First-principles data

Q: What does DFT-LDA give for CoAgCu in I4mm?
A: The energy of formation is 0.30 eV per atom.

Q: What does DFT (PBEsol) give for the (101) surface plane of RuNiSi4 in P4/mmm (12.7 Å film)?
A: The mean distance to the nearest neighbour is 2.312 Å, the distance between the film's outermost nuclei is 10.78 Å and the shortest distance between two atoms is 2.264 Å.